First-principles data

* thermal ALD of Ir on Ir(111) from IrH(PF3)4, then (CH3)3CNH2, doses: 10 Pa for 2 s then 100 Pa for 10 s, with 5 s purges: a mean-field microkinetic model on RPBE//rev-vdW-DF2 (worse than guessing on published processes) (remark: this model missed its lab check; no growth of Ir; that may be false, as this functional puts deposition too far uphill) net areal density of Ir atoms added per cycle at 100 °C 0.00 atoms/nm², net areal density of Ir atoms added per cycle at 200 °C 0.00 atoms/nm²
* PF₅-adsorbed α-cristobalite SiO₂ (101) surface, 4.9 single silanol groups/nm², 0.61 intact molecules per nm²: r2SCAN+rVV10 (remark: this method missed its lab check; at best metastable, as a reacted form is lower in r2SCAN+rVV10) E_ads (negative for stable adsorption) -0.60 eV